1. monoclinic chromium tantalum telluride (CrTaTe4) (C2/m): r2SCAN+rVV10 Cr–Te nearest-neighbor distance 2.73 Å, Ta–Te nearest-neighbor distance 2.77 Å
2. rhombohedral intermetallic Sc2VCo3 (R-3m): r²SCAN unscreened intraband plasma energy 4.29 eV, minimum unscreened ħω_p over polarizations 4.01 eV, lowest plasmon energy ħω_pl 11.59 eV, percentage of solar radiation absorbed by an opaque slab 40 %, fraction of daylight transmitted by a 10-nm-thick film 15 %, bandwidth of hyperbolic dispersion 0.00 eV
3. orthorhombic Ru2CeCP (Cmcm): r²SCAN Ce 5d partial density of states at the Fermi level per eV per Ce atom 0.22, Ce 4f partial density of states at the Fermi level per eV per Ce atom 0.77, Ru 4d partial density of states at the Fermi level per eV per Ru atom 0.41, C 2p partial density of states at the Fermi level per eV per C atom 0.11, P 3p partial density of states at the Fermi level per eV per P atom 0.070
4. orthorhombic palladium zirconium nitride (PdZr6N4) (Cmcm): r²SCAN imaginary part of the dielectric constant due to interband transitions at 3 eV 8.2, imaginary part of the dielectric constant due to interband transitions at 5 eV 7.6
5. orthorhombic cesium telluride (Cs2Te2) (Pbam): r2SCAN+rVV10 mean Bader charge on cesium atoms 0.75 e, mean Bader charge on tellurium atoms -0.75 e
6. rhombohedral AgMn3C4O12 (R32): r2SCAN+U cell volume per atom 10.8 Å³/atom
7. triclinic Rb3GePSe7 (P-1): r2SCAN+rVV10 4p orbital population per Rb atom (occupied states) 6.0, centroid of the occupied Rb 4p PDOS (E_VBM = 0) -10.35 eV, 4s orbital population per Ge atom (occupied states) 1.3, centroid of the occupied Ge 4s PDOS (E_VBM = 0) -9.38 eV, 4p orbital population per Ge atom (occupied states) 2.3, 3p orbital population per P atom (occupied states) 3.0
8. triclinic C4H8AsOPS2 (P-1): r2SCAN+rVV10 shifted to the HSE06 gap n(589 nm) at 34° from c 1.94, n (λ = 589 nm, E at 12° to a) 1.99, principal refractive index at 589 nm (51° from b) 2.06
9. monoclinic calcium diantimonide (P2_1/m): r2SCAN+rVV10 R(450 nm) 54 %, R(550 nm) 56 %, R(633 nm) 57 %, R(650 nm) 57 %
10. orthorhombic intermetallic Y2Co2Cu (Immm): r²SCAN average Bader volume of Y 16.4 Å³, average Bader volume of Co 19.4 Å³, average Bader volume of Cu 18.7 Å³
11. hexagonal sodium neptunium oxide (Na5Np3O12) (P-62m): HSE calculated band gap Eg 0.00 eV
12. tetragonal intermetallic Er2FeGa8 (P4/mmm): r²SCAN (remark: 4f moments left out) slope of ln(magnetic moment) vs. ln(volume) 1.73, bulk modulus of elasticity 81.5 GPa
13. orthorhombic intermetallic BaAu3In (Cmcm): r²SCAN plasma frequency ωp 3.75 eV, rms Fermi velocity ⟨v_F²⟩^(1/2) 6.18 ×10⁵ m/s, ρλ 24.5 ×10⁻¹⁶ Ω m², smallest principal plasma frequency 3.13 eV, maximum plasma frequency 4.29 eV, electrical resistivity times electron mean free path (ρ·λ) for transport along the best axis 18.7 ×10⁻¹⁶ Ω m²
14. monoclinic calcium uranium nitride (Ca5UN4) (C2/m): HSE calculated band gap Eg 0.65 eV
15. tetragonal intermetallic MnCu2Al3 (P4/mmm): r²SCAN formation energy -0.25 eV atom⁻¹
16. orthorhombic lanthanum tungsten carbide (LaWC2) (Pnma): r²SCAN 5d orbital population per La atom (occupied states) 2.0, 4f orbital population per La atom (occupied states) 0.2, lanthanum 4f band centre (filled states only, Fermi level at zero) -2.40 eV, 5d orbital population per W atom (occupied states) 4.6, 2p orbital population per C atom (occupied states) 3.2, carbon 2p band centre (filled states only, Fermi level at zero) -3.54 eV